First-principles data

r2SCAN meta-GGA run on Y2AuAl3 [Cm] finished: free-carrier plasma frequency = 3.28 eV, rms Fermi velocity ⟨v_F²⟩^(1/2) = 4.33 ×10⁵ m/s, λ × ρ0 = 21.7 ×10⁻¹⁶ Ω m², lowest free-carrier plasma energy = 2.90 eV, maximum plasma frequency = 3.66 eV, resistivity scaling figure of merit ρλ for the best axis = 17.0 ×10⁻¹⁶ Ω m²
r2SCAN meta-GGA run on TaCoRu [P63/mmc] finished: ΔHf = -0.2 eV atom⁻¹
r2SCAN+rVV10 run on Al2SnCl8 [C2/c] finished: number of 3p electrons per aluminum atom in filled states = 1.4, number of 5s electrons per tin atom in filled states = 2.0, DOS-weighted average of E − E_VBM over occupied Sn 5s states = -4.06 eV, number of 5p electrons per tin atom in filled states = 1.2, number of 3p electrons per chlorine atom in filled states = 5.4, DOS-weighted average of E − E_VBM over occupied Cl 3p states = -1.97 eV
r2SCAN + spin-orbit coupling run on Ca1 Ge1 S2 [Pmc21, #26] finished: band gap Eg including spin-orbit coupling (r2SCAN) = 0.84 eV
r2SCAN meta-GGA run on Ge1 Mg1 Ni2 [P63/mmc, #194] finished: ε2^inter(0.5 eV) = 40, ε2^inter(0.75 eV) = 20, ε2^inter(1 eV) = 11, ε2^inter(1.25 eV) = 13, ε2^inter(1.5 eV) = 14, ε2^inter(2 eV) = 15
r2SCAN meta-GGA run on Ba2 K1 Np1 O5 [Immm, #71] finished: energy separation to the next valence band of the same spin = 0.30 eV
r2SCAN meta-GGA run on AuGe2 [Pnnm] finished: DOS at EF = 0.26 per eV per atom
r2SCAN meta-GGA run on Mo3 Rh1 Ta4 [Pmmm, #47] finished: nearest-neighbour Ta–Mo distance = 2.73 angstrom, nearest-neighbour Ta–Rh distance = 2.78 angstrom
HSE06 hybrid DFT run on Hf3 S2 Te4 [P3m1, #156] finished: bandgap calculated with spin–orbit coupling (SOC) = 0.00 eV
r2SCAN meta-GGA run on Ga2 Sc2 Y1 [P4/mbm, #127] finished: EFG Vzz (Ga) = 8.91 ×10²¹ V/m², ηQ(Ga) = 0.55, modulus of the gallium nuclear quadrupole coupling e²Qq/h = 36.8 MHz, frequency of the uppermost Ga NQR line = 19.3 MHz
r2SCAN meta-GGA run on Pd1 Y1 Zn4 [F-43m, #216] finished: ΔHf = -0.4 eV atom⁻¹
HSE06 hybrid DFT run on CaIn2Se4 [Cccm] finished: calculated direct band gap = 2.64 eV, bandgap calculated with spin–orbit coupling (SOC) = 2.44 eV
r2SCAN+rVV10 shifted to the HSE06 gap run on Ce1 Ga1 K1 S4 [P21/m, #11] finished: calculated E_onset − Eg = 0.01 eV, direct absorption onset at α = 10 μm⁻¹ = 1.82 eV, α at 589 nm (direct transitions only) = 17 per μm, maximum theoretical PV efficiency for a 0.5-micrometer-thick absorber (direct absorption only) = 32.6 %
r2SCAN meta-GGA run on Al3 Pt1 [P21/m, #11] finished: optical absorption per unit volume of a small spherical particle in water between 400 and 700 nm = 13 μm²/μm³, optical absorption per unit volume of a small spherical particle in water between 700 and 1350 nm = 4.2 μm²/μm³
r2SCAN meta-GGA run on Mg2Au3Sn [P4/mmm] finished: width of the energy range where the principal components of Re ε differ in sign = 0.00 eV, avg. Im ε_inter for λ from 800 to 2500 nm = 66
r2SCAN meta-GGA run on rubidium tetraperoxotantalate [I-42m, #121] finished: bulk modulus B0 = 34 GPa
HSE06 hybrid DFT run on H1 O4 Sc1 Se1 [P-1, #2] finished: calculated bandgap energy = 5.7 eV
HSE06 hybrid DFT run on F9 K3 Mn2 Zn1 [P-3m1, #164] finished: calculated direct band gap = 4.94 eV
r2SCAN+rVV10 run on RbAg2HfBr8 [P-1] finished: nearest-neighbour Ag–Br distance = 2.58 angstrom, nearest-neighbour Hf–Br distance = 2.59 angstrom, nearest-neighbour Rb–Br distance = 3.39 angstrom
r2SCAN meta-GGA run on Cu4 In1 Pd15 [P4/mmm, #123] finished: number of 5p electrons per indium atom in filled states = 1.9, mean energy of the filled indium 5p states measured from the Fermi level = -3.78 eV
r2SCAN meta-GGA run on Ba1 Mg1 Zn2 [Pnma, #62] finished: ε2^inter(3 eV) = 8.4, ε2^inter(5 eV) = 2.8
r2SCAN+rVV10 run on Ac1 Ba2 K1 S4 [P2/m, #10] finished: electron effective mass m* = 0.50 m₀
r2SCAN+U shifted to the HSE06 gap run on Fe1 O7 P2 Sr1 [P21/c, #14] finished: direct absorption onset at α = 1 μm⁻¹ = 4.73 eV, calculated E_onset − Eg = 0.50 eV, direct absorption onset at α = 10 μm⁻¹ = 7.02 eV, α at 589 nm (direct transitions only) = 0.00 per μm, maximum theoretical PV efficiency for a 0.5-micrometer-thick absorber (direct absorption only) = 0.0 %
HSE06 hybrid DFT run on Ba6 S3 Se2 Te1 [C2/m, #12] finished: calculated direct band gap = 2.56 eV, bandgap calculated with spin–orbit coupling (SOC) = 2.37 eV, calculated direct gap Eg,dir with spin-orbit coupling included = 2.42 eV